First-principles data

According to LAK on r²SCAN geometries, a Zn atom (bonded to 4 O at 1.93 to 1.97 Å) in non-crystalline In–Ga–Zn oxide with [In]:[Ga]:[Zn] = 1:3:6 (defect-free, quenched sample 7) (remark: such values missed their lab check; a learned potential made the glass) has a C_Q(⁶⁷Zn) of 10.2 MHz.